First-principles data

A Sn atom (in C5H15N2O3Sn; bonded to O and 2 N, and to O of the surface) of the adsorbed product of the step O-SnMe(NMe2)2* + O3 → O-Sn(NMe2)2(OOOMe)* (earlier: SnMe(NMe2)3 binds at O-H and loses NMe2 as HNMe2) on SiO2(101) (α-cristobalite, single SiOH: 4.9 nm⁻²) (coverage = 0.61/nm2) was studied in PBEsol ΔSCF on r2SCAN+rVV10 geometries (remark: its lab check passed, but had no case like this; its calibration, in a metal, may not carry over; the product may have lower forms), where its Sn 3d5/2 core ionization energy (relative to the vacuum level of the surface with no adsorbate, calibrated using one experimental peak) equals 492.77 eV. A Sn atom (bonded to 4 Cl, and to 2 O of the surface) of intact adsorbed SnCl4 on amorphous HfO2 with 6.7 OH per nm² (coverage 0.84 per nm²) was studied in PBEsol ΔSCF on r2SCAN+rVV10 geometries (remark: its lab check passed, but had no case like this; one small patch, and a learned potential made the glass; its calibration, in a metal, may not carry over), where its Sn 3d5/2 core ionization energy (relative to the vacuum level of the surface with no adsorbate, calibrated using one experimental peak) equals 491.67 eV.